| crystal | space group | system | method | remark | result |
|---|---|---|---|---|---|
| MoPd5 | Cmmm, #65 | point defect Pd_{Mo}^0, simulation box of 36 atoms | r2SCAN+D3(BJ)-ATM | - | near-Fermi-level density of states (DOS, window half-width ≈ 0.4 eV) 0.885 states/eV per atom |
| YZnIn2 | P4/mmm | - | DFT-HSE06 | - | near-Fermi-level density of states (DOS, window half-width ≈ 0.4 eV) 0.293 states/eV per atom |
| Ge2SbSe3 | P-1, #2 | point defect Sb_{i}^0, simulation box of 36 atoms | DFT-HSE06 | - | near-Fermi-level density of states (DOS, window half-width ≈ 0.4 eV) 0.124 states/eV per atom |
| Zr4CoNiPt2 | Pm, #6 | - | DFT-PBEsol | - | near-Fermi-level density of states (DOS, window half-width ≈ 0.4 eV) 0.784 states/eV per atom; VRH shear modulus G 42.40 GPa; Hill-averaged Young's modulus 117.2 GPa; frequency of the highest optical mode at Γ in the computed cell 215.0 cm⁻¹; mixing enthalpy with respect to Pmc21 Zr2CoPt and Pmc21 Zr2NiPt -4.501 meV/atom; Hill-averaged Poisson ratio 0.382 |
| Sc4Zn3Si | R-3m, #166 | point defect v_{Zn}^0 (next to 8 Sc and 6 Zn), simulation box of 32 atoms | DFT-r2SCAN | - | near-Fermi-level density of states (DOS, window half-width ≈ 0.4 eV) 0.701 states/eV per atom |
| YIn3Te4 | R-3m, #166 | point defect v_{Y}^0, simulation box of 32 atoms | DFT (LDA) | - | near-Fermi-level density of states (DOS, window half-width ≈ 0.4 eV) 0.333 states/eV per atom |
| Ca5SbP2 | Fmmm, #69 | - | DFT-PBEsol | - | near-Fermi-level density of states (DOS, window half-width ≈ 0.4 eV) 0.290 states/eV per atom |
| V2CrMn | P4/mmm, #123 | - | DFT-HSE06 | - | near-Fermi-level density of states (DOS, window half-width ≈ 0.4 eV) 0.481 states/eV per atom |
| TiTa2V3C3 | P3m1 | N substituting for C (site 2 of 3), 16.7% N | DFT-HSE06 | - | near-Fermi-level density of states (DOS, window half-width ≈ 0.4 eV) 0.318 states/eV per atom |
| Li8NbO6 | R-3, #148 | point defect N_{O}, 8.33% N substitution | DFT-PBEsol | - | near-Fermi-level density of states (DOS, window half-width ≈ 0.4 eV) 0.286 states/eV per atom |
| Mn2Ir9Rh | P4/mmm, #123 | point defect Zn_{Rh}, substitution level 1/4 | DFT-r2SCAN | - | near-Fermi-level density of states (DOS, window half-width ≈ 0.4 eV) 0.982 states/eV per atom; spin polarization near E_F 29.66 %; largest local magnetic moment (spin contribution) 3.418 μ_B |
| Sr3Si5 | P31m, #157 | point defect As_{Si} (8-fold site), substitution level 1/15 | r2SCAN+D3(BJ)-ATM | - | near-Fermi-level density of states (DOS, window half-width ≈ 0.4 eV) 0.318 states/eV per atom |
| MgVRu2 | P4/mmm | neutral Ru vacancy, 32-atom cell | DFT-HSE06 | - | near-Fermi-level density of states (DOS, window half-width ≈ 0.4 eV) 0.450 states/eV per atom |
| MoNi8 | I4/mmm, #139 | point defect Mo_{Ni}^0 (next to 2 Mo and 10 Ni), simulation box of 27 atoms | GAM | - | near-Fermi-level density of states (DOS, window half-width ≈ 0.4 eV) 1.210 states/eV per atom |
| Ca2RhPt3Ga4 | P-4m2, #115 | - | DFT-HSE06 | - | near-Fermi-level density of states (DOS, window half-width ≈ 0.4 eV) 0.315 states/eV per atom |
| FeIr3Rh12 | P4/mmm | Ag substituting for Rh (site 1 of 5), 4.17% Ag | optB86b-vdW | - | near-Fermi-level density of states (DOS, window half-width ≈ 0.4 eV) 1.279 states/eV per atom; spin polarization near E_F 0.72 %; total spin magnetic moment of the cell 7.177 μ_B; largest local magnetic moment (spin contribution) 2.967 μ_B |
| LaFe2Ga9 | P6/mmm, #191 | - | vdW-DF-C09 | - | near-Fermi-level density of states (DOS, window half-width ≈ 0.4 eV) 0.474 states/eV per atom |
| Ni6AuAg3In2 | P3m1, #156 | - | BEEF-vdW | - | near-Fermi-level density of states (DOS, window half-width ≈ 0.4 eV) 1.026 states/eV per atom |
| Hf2ZrSeTe5 | P3m1 | Ta substituting for Hf (next to 6 Te), 1 in 8 | r2SCAN+rVV10 | - | near-Fermi-level density of states (DOS, window half-width ≈ 0.4 eV) 0.254 states/eV per atom |
| MnAl2 | Cmcm | Tl substituting for Al (next to 6 Al and 6 Mn), 1 in 24 | DFT-HSE06 | not the ground state | near-Fermi-level density of states (DOS, window half-width ≈ 0.4 eV) 0.388 states/eV per atom; spin polarization near E_F -18.01 %; total spin magnetic moment of the cell 44 μ_B; largest local magnetic moment (spin contribution) 4.069 μ_B |
| B2 RuAl | - | point defect Sb_{Ru}, substitution level 1/16 | mBEEF | - | near-Fermi-level density of states (DOS, window half-width ≈ 0.4 eV) 0.547 states/eV per atom |
| rock-salt NbC | Fm-3m | - | HSEsol | - | near-Fermi-level density of states (DOS, window half-width ≈ 0.4 eV) 0.289 states/eV per atom |
| Sr2Pd3AuGa4 | P-4m2, #115 | - | HSE03 | - | near-Fermi-level density of states (DOS, window half-width ≈ 0.4 eV) 0.444 states/eV per atom |
| Co2RhNi2Al5 | Amm2, #38 | - | DFT-r2SCAN | - | near-Fermi-level density of states (DOS, window half-width ≈ 0.4 eV) 0.461 states/eV per atom |